Calculated properties

- boron phosphide (BP) [P-6m2, No. 187]: DFT (LDA) electron effective mass 0.30 electron masses; vs expt.: BP (zincblende, F-43m): electron mass = 0.67 m_e (300 K)
- GeHfO<sub>2</sub>S [P4/mmm, No. 123]: AM05 electron effective mass 0.17 electron masses
- ordered In<sub>0.5</sub>Al<sub>0.5</sub>N [P-6m2, No. 187], under 4 GPa pressure: DFT-r2SCAN electron effective mass 0.17 electron masses
- gallium telluride (GaTe), 2D slab, +1.5% in-plane uniaxial strain perpendicular to the shortest lattice vector: WC electron effective mass 0.28 electron masses
- Ba4PbTi5O15 [P4/mmm], -1.5% uniaxial strain along [110]: DFT-r2SCAN electron effective mass 0.67 electron masses
- SrCaSn<sub>2</sub>O<sub>6</sub> [Fm-3m, No. 225], under 7.5 GPa pressure: DFT-PBE electron effective mass 0.23 electron masses
- palladium ditelluride (PdTe<sub>2</sub>), 2D slab: DFT-r2SCAN (remark: doubtful) electron effective mass 1.17 electron masses
- ordered Hf<sub>0.25</sub>Zr<sub>0.75</sub>O<sub>2</sub> [C2/m, No. 12]: DFT-PBEsol electron effective mass 0.77 electron masses